Computed values

wurtzite GaN with Lu on 33.3% of the cation sites, stress-free, one quasi-random Ga32Lu16N48 cell | DFT-LDA (remark: the same calculation in r2SCAN+rVV10 missed its lab check) | electronic dielectric constant in the basal plane 6.24 | extraordinary component of the high-frequency dielectric tensor, E ∥ c 6.40
zinc- and silicon-codoped wurtzite GaN, with 16.7% and 16.7% of cation sites occupied, respectively, (0001) film at 0% biaxial strain, one quasi-random Ga32Zn8Si8N48 cell | r2SCAN+rVV10 (remark: this method missed its lab check) | electronic dielectric constant in the basal plane 5.30 | extraordinary component of the high-frequency dielectric tensor, E ∥ c 5.48
zinc- and tungsten-codoped wurtzite AlN, with 12.5% and 4.17% of cation sites occupied, respectively, stress-free, one quasi-random Al40Zn6W2N48 cell | r2SCAN+rVV10 (remark: this method missed its lab check) | electronic dielectric constant in the basal plane 4.75 | extraordinary component of the high-frequency dielectric tensor, E ∥ c 5.13
boron-doped wurtzite GaN (16.7% of cation sites), (0001) film at +2% biaxial strain, one quasi-random Ga40B8N48 cell | r2SCAN+rVV10 (remark: this method missed its lab check) | electronic dielectric constant in the basal plane 5.53 | extraordinary component of the high-frequency dielectric tensor, E ∥ c 5.51
wurtzite GaN with Sc on 25% of the cation sites, (0001) film at 0% biaxial strain, one quasi-random Ga36Sc12N48 cell | DFT (PBEsol) (remark: the same calculation in r2SCAN+rVV10 missed its lab check) | electronic dielectric constant in the basal plane 6.15 | extraordinary component of the high-frequency dielectric tensor, E ∥ c 6.35
zinc- and silicon-codoped wurtzite AlN, with 4.17% and 4.17% of cation sites occupied, respectively, stress-free, one quasi-random Al44Zn2Si2N48 cell | DFT (PBEsol) (remark: the same calculation in r2SCAN+rVV10 missed its lab check) | electronic dielectric constant in the basal plane 4.61 | extraordinary component of the high-frequency dielectric tensor, E ∥ c 4.84
zinc- and titanium-codoped wurtzite AlN, with 12.5% and 12.5% of cation sites occupied, respectively, stress-free, one quasi-random Al36Zn6Ti6N48 cell | r2SCAN+rVV10 (remark: this method missed its lab check) | electronic dielectric constant in the basal plane 4.99 | extraordinary component of the high-frequency dielectric tensor, E ∥ c 5.36
wz-Al₀.₇₅Sc₀.₂₅N with Zr and compensating vacancies on 6.25% and 2.08% of the cation lattice sites, respectively, (0001) film at +1% biaxial strain, one quasi-random Al32Sc12Zr3N48 cell | r2SCAN+rVV10 (remark: this method missed its lab check) | electronic dielectric constant in the basal plane 5.06 | extraordinary component of the high-frequency dielectric tensor, E ∥ c 5.36
wz-ZnO, (0001) film at -3% biaxial strain | DFT-LDA (remark: the same calculation in r2SCAN+rVV10 missed its lab check) | electronic dielectric constant in the basal plane 5.05 | extraordinary component of the high-frequency dielectric tensor, E ∥ c 5.27
layer-ordered wurtzite AlN with Sc on 50% of cation sites, all in every second (0001) cation layer, stress-free, Al24Sc24N48 cell | r2SCAN+rVV10 (remark: this method missed its lab check) | electronic dielectric constant in the basal plane 5.45 | extraordinary component of the high-frequency dielectric tensor, E ∥ c 5.40
indium-doped wurtzite AlN (33.3% of cation sites), stress-free, one quasi-random Al32In16N48 cell | DFT (r2SCAN) (remark: the same calculation in r2SCAN+rVV10 missed its lab check) | electronic dielectric constant in the basal plane 5.00 | extraordinary component of the high-frequency dielectric tensor, E ∥ c 5.22
wurtzite GaN with Ca on 16.7% of the cation sites and Ge on 16.7% of the cation sites, stress-free, one quasi-random Ga32Ca8Ge8N48 cell | DFT-LDA (remark: the same calculation in r2SCAN+rVV10 missed its lab check) | electronic dielectric constant in the basal plane 6.00 | extraordinary component of the high-frequency dielectric tensor, E ∥ c 6.11
scandium-doped wurtzite GaN (41.7% of cation sites), (0001) film at +2% biaxial strain, one quasi-random Ga28Sc20N48 cell | DFT (PBEsol) (remark: the same calculation in r2SCAN+rVV10 missed its lab check) | electronic dielectric constant in the basal plane 6.43 | extraordinary component of the high-frequency dielectric tensor, E ∥ c 6.71
layer-ordered wurtzite ZnO with Mg on 25% of cation sites, all in every second (0001) cation layer, stress-free, Zn36Mg12O48 cell | hybrid DFT (HSE06) (remark: the same calculation in r2SCAN+rVV10 missed its lab check) | electronic dielectric constant in the basal plane 3.44 | extraordinary component of the high-frequency dielectric tensor, E ∥ c 3.47
wurtzite Al0.75Sc0.25N with Mg on 2.08% of the cation sites and O on 2.08% of the anion sites, stress-free, one quasi-random Al35Sc12MgN47O cell | DFT (r2SCAN) (remark: the same calculation in r2SCAN+rVV10 missed its lab check) | electronic dielectric constant in the basal plane 4.75 | extraordinary component of the high-frequency dielectric tensor, E ∥ c 4.94
wurtzite AlN with Mg on 8.33% of the cation sites and Ti on 8.33% of the cation sites, (0001) film at -3% biaxial strain, one quasi-random Al40Mg4Ti4N48 cell | DFT-LDA (remark: the same calculation in r2SCAN+rVV10 missed its lab check) | electronic dielectric constant in the basal plane 4.87 | extraordinary component of the high-frequency dielectric tensor, E ∥ c 5.28